As measured, Pb (Fm-3m) has a work function of 4.14 eV (photoelectric). A (331) slab of face-centered cubic Pb was studied in DFT-r2SCAN, where its work function Φ equals 3.81 eV. Within DFT-r2SCAN, a (221) slab of V₂IrB₂ (space group Pnnm) is found to have a work function Φ of 4.89 eV. A (101) slab of MoSi2-type Ti₂Zn was studied in DFT-r2SCAN, where its work function Φ equals 3.42 eV. Within DFT-r2SCAN, the (101) surface of ScIn (space group P4/mmm) is found to have a work function Φ of 4.05 eV. Within DFT-r2SCAN, a (111) slab of MnRh₃ (space group Pm-3m) is found to have a work function Φ of 4.80 eV. Within DFT-PBEsol, a (120) slab of Ti₂NbSi (space group P4₂/n) is found to have a work function Φ of 3.80 eV. As measured, Ti2O3 (R-3c) has a work function of 3.9 eV (single crystal, (10-12) face, UHV cleaved). Within DFT-r2SCAN, a (0001) slab of tistarite (Ti₂O₃) is found to have a work function Φ of 3.37 eV. Within DFT-r2SCAN, a (10-12) slab of MAX-phase V₂GeC is found to have a work function Φ of 3.78 eV. Within DFT-r2SCAN, the (001) surface of Sr2CuO4 (space group I4/mmm) is found to have a work function Φ of 3.78 eV. Within DFT-r2SCAN, a (312) slab of Fe₅Ni₇ (space group C2/m) is found to have a work function Φ of 4.96 eV. Within DFT-r2SCAN, a (210) slab of ScHf₄TaGe₄ (space group P4/m) is found to have a work function Φ of 3.84 eV. A (310) slab of Nb₃Ir (space group Pm-3n) was studied in DFT-r2SCAN, where its work function Φ equals 4.06 eV. A (130) slab of NaPtPb₂ (space group Cmcm) was studied in DFT-r2SCAN, where its work function Φ equals 3.65 eV. A (101) slab of Mg₂BiN (space group Imma) was studied in r2SCAN+rVV10, where its work function Φ equals 4.25 eV. Within DFT-r2SCAN, a (51-1) slab of V₈MoTc₂ (space group C2/m) is found to have a work function Φ of 4.74 eV. Within DFT-r2SCAN, a (113) slab of Mn₂Fe₅Al (space group P4/mmm) is found to have a work function Φ of 4.50 eV. Within DFT-r2SCAN, the (210) surface of HfMnFe4 (space group F-43m) is found to have a work function Φ of 3.92 eV. A (10-10) slab of V₄Al₂CN (space group P-3m1) was studied in DFT-r2SCAN, where its work function Φ equals 4.16 eV. Within DFT-r2SCAN, a (110) slab of RuNbO₄ (space group I4₁md) is found to have a work function Φ of 6.23 eV. Within DFT-r2SCAN, a (001) slab of orthorhombic YNiO₃ is found to have a work function Φ of 5.54 eV. Within DFT-r2SCAN, the (21-30) surface of V2Cu3Sb4 (space group P63/mmc) is found to have a work function Φ of 4.67 eV. A (11-20) slab of Ti₂Ni₃Zn (space group P-3m1) (without spin polarization) was studied in DFT-PBEsol, where its work function Φ equals 4.28 eV. Within DFT-r2SCAN, a (100) slab of MnFe₄ (space group Fmmm) is found to have a work function Φ of 3.74 eV. The (01-12) surface of MnPt2Al4 (space group R-3m) was studied in DFT-r2SCAN, where its work function Φ equals 4.06 eV.